With PET-OMAD-S (machine-learned potential), we obtain for Ta3Nb2W in #65 a volume of 17.3 Å³ per atom.

Calculations on Zr3Ga in #194 with HSE06 hybrid DFT yield a formation energy of -0.33 eV per atom.

With SOGGA, we obtain for Co8Sn in #139 a volume of 11.2 Å³ per atom.

With N12, we obtain for Ga4B2As3Sb3 in #156 (+0.5% equibiaxial strain in (0001)) a lowest optical phonon at the zone centre (negative if imaginary) of 37.10 cm⁻¹.

Calculations on Pt5Au in #123 (at 10 GPa) with DFT (PBEsol) yield a calculated band gap of 0.00 eV.

With DFT (PBEsol), we obtain for B2 MnPd in #221 (-2.4% equibiaxial strain in (001)) (remark: not the ground state; doubtful) an energy relative to the unstrained cell of -3.526 meV/atom.

Calculations on MoNi3 in Pmmm (on the lattice of MoPt3) with HSE06 hybrid DFT yield a density of states within about 0.2 eV of the Fermi level of 0.794 states/eV per atom and a mean Fermi velocity of 3.965 10⁵ m/s.

Calculations on SrScSb in #139 with DFT-LDA (remark: doubtful: it includes the strain energy of another functional's geometry) yield a formation energy of -0.85 eV per atom.

With DFT (PBEsol), we obtain for ordered Mo0.5W1.5Ta in #123 a phonon-limited resistivity at 300 K of 4.1 μΩ cm.

With DFT (PBEsol), we obtain for Ti4RuPd in #123 (biaxially strained by -3% in the (001) plane, cell otherwise fixed) a lowest optical phonon at the zone centre (negative if imaginary) of 113.3 cm⁻¹.

With vdW-DF-C09, we obtain for SrMoF6 in #87 (-1% uniaxial deformation along [110]) a magnetic moment of 0.25 μB per atom.

With DFT (PBEsol), we obtain for TiNiGe in #62 (-2% uniaxial deformation along [010]) an energy relative to the unstrained cell of 3.007 meV/atom and a uniaxial stress, positive in tension of -3.414 GPa.